DFT results

We ran r2SCAN on Cd3ZnS4 (P-43m) and found that its electronic permittivity by r2SCAN is 5.50.
We ran r2SCAN on a neutral La-site vacancy (V_La) in LaAgSb2 (P4/nmm) and found that its change of the net moment by a vacancy is 0.00 μB.
When Ti6Co7Ga16 (I4/mmm) is calculated with r2SCAN, the formation energy is -0.34 eV per atom.
When Ba16Sn7GeS32 (P1) is calculated with r2SCAN+rVV10, the net magnetic moment is 0.00 μB per atom.